ScNbC2(11-20) (space group R-3m, No. 166), film thickness 4.8 Å
functional: DFT-PBEsol
E_surf: 3.42 J/m²

PtPdGe2(0 1 0) (space group Pmc2_1, No. 26), film thickness 12.3 Å
functional: AM05
remark: doubtful: it includes the strain energy of another functional's geometry
E_surf: 1.87 J/m²